When Al2O3 (Pbcn) is calculated with GGA-PBEsol, the orientationally averaged electronic relative permittivity ε<sub>r</sub>,∞ is 3.439 and the n<sub>avg</sub> (long-wavelength limit, mean over directions) is 1.854. Measurements on Al2O3 (R-3c) find an electronic permittivity of 3.1 (single crystal, 300 K). Measurements on Al2O3 (phase not stated) find a refractive index of 1.8 (rounded).

When intermetallic TiPtAu (P4/nmm, no. 129) is calculated with GGA-PBEsol, the V/N is 15.8 A^3/atom.